[PBEsol] L12 LaPd₃ (Pm-3m): mean Fermi velocity = 7.244 10⁵ m/s
[rev-vdW-DF2] AlCu (R-3m) (remark: doubtful): mean Fermi velocity = 7.675 10⁵ m/s
[PBEsol] CoMnS₂ (P-3m1) (remark: doubtful): mean Fermi velocity = 3.024 10⁵ m/s
[r²SCAN+rVV10] Mo₂Nb (P-3m1) (remark: doubtful): mean Fermi velocity = 7.686 10⁵ m/s
[PBE] Ag₂GaSn (P-6m2) (remark: doubtful): mean Fermi velocity = 9.191 10⁵ m/s
[r2SCAN] GaInNSb (P3m1) (remark: doubtful): mean Fermi velocity = 4.513 10⁵ m/s
[LDA] β-CuPd: mean Fermi velocity = 3.766 10⁵ m/s
[LDA] CaSn (Cmcm) (remark: doubtful): mean Fermi velocity = 3.941 10⁵ m/s